amorphous oxide with a metal composition of In:Ga:Zn = 2:3:1, O atom (bonded to 2 In and 2 Zn; 3.74 Å from the defect) at an O vacancy with one H 2.5 Å away (charge -1; as H on metal; the missing O was bonded to 2 In, 1 Ga and 1 Zn; the metals nearest to the vacant site are In at 1.6 Å, Ga at 1.7 Å, Zn at 2.3 Å, In at 2.6 Å and In at 3.5 Å) / LAK on r2SCAN geometries (remark: such values missed their lab check; a learned potential made the glass; metals trap two of the electrons, and in HSE06 such forms are almost never as stable as charge +1) / C_Q(¹⁷O) -1.81 MHz
amorphous Ga-Zn oxide (Ga:Zn = 2:1), O atom (bonded to 1 Ga and 3 Zn at 1.88 to 2.47 Å), defect-free, quenched sample 3 / DFT (r2SCAN) (remark: such values missed their lab check; a learned potential made the glass) / C_Q(¹⁷O) 3.34 MHz / electric field gradient asymmetry parameter 0.76
amorphous oxide with a metal composition of In:Ga:Zn = 1:1:2, O atom (bonded to 2 In and 1 Ga at 1.85 to 2.11 Å), quenched, defect-free, sample ID 7 / DFT (r2SCAN) (remark: such values missed their lab check; a learned potential made the glass) / C_Q(¹⁷O) 5.29 MHz / electric field gradient asymmetry parameter 0.41
indium zinc oxide (amorphous, 5 In per 1 Zn), O atom (neighbours In at 2.08 Å (which has 6 O), In at 2.10 Å (5 O), In at 2.14 Å (6 O); 2.75 Å from the defect) at interstitial H (charge -1; as H on metal; nearest metals In at 1.9 Å, In at 2.0 Å, Zn at 2.7 Å, In at 3.2 Å and In at 3.4 Å) / LAK on r2SCAN geometries (remark: such values missed their lab check; a learned potential made the glass; usually not the lowest form at this charge) / C_Q(¹⁷O) 3.54 MHz / electric field gradient asymmetry parameter 0.21
amorphous oxide with a metal composition of In:Ga:Zn = 2:1:3, O atom (bonded to 3 In and 1 Zn; 3.43 Å from the defect) at an O vacancy (charge +2; the missing O was bonded to 1 Ga and 2 Zn; nearest metals Zn at 2.0 Å, Ga at 2.4 Å, Zn at 2.7 Å, Zn at 2.8 Å and Ga at 3.3 Å) / DFT (r2SCAN) (remark: such values missed their lab check; a learned potential made the glass; includes a lasting rearrangement of the glass) / C_Q(¹⁷O) 4.32 MHz / electric field gradient asymmetry parameter 0.11
indium gallium oxide (amorphous, 1 In per 1 Ga), O atom (bonded to 1 In and 2 Ga; 2.25 Å from the defect) at interstitial H (charge -1; as a hydroxyl; nearest metals Ga at 2.6 Å, In at 2.6 Å, In at 2.6 Å, Ga at 3.1 Å and In at 3.2 Å) / LAK on r2SCAN geometries (remark: such values missed their lab check; a learned potential made the glass; it may ionize in a larger cell; metals trap two of the electrons, and in HSE06 such forms are almost never as stable as charge +1; includes a lasting rearrangement of the glass) / C_Q(¹⁷O) 5.03 MHz
amorphous oxide with a metal composition of In:Ga:Zn = 1:4:1, O atom (bonded to 1 In, 1 Ga and 1 Zn; 3.74 Å from the defect) at an O vacancy holding one H (charge +1; as H on metal; the missing O was bonded to 3 Ga; nearest metals Ga at 1.7 Å, Ga at 1.9 Å, Ga at 2.4 Å, Ga at 3.6 Å and Ga at 3.8 Å) / LAK on r2SCAN geometries (remark: such values missed their lab check; a learned potential made the glass) / C_Q(¹⁷O) -4.01 MHz
amorphous In-Zn oxide (In:Zn = 1:2), O atom (bonded to 1 In and 3 Zn; 3.13 Å from the defect) at an O vacancy holding one H (charge +1; as H on metal; the missing O was bonded to 2 In and 2 Zn; nearest metals Zn at 1.9 Å, In at 2.3 Å, Zn at 2.6 Å, In at 2.7 Å and Zn at 3.1 Å) / HSE06 on r2SCAN geometries (remark: such values missed their lab check; a learned potential made the glass) / C_Q(¹⁷O) -3.30 MHz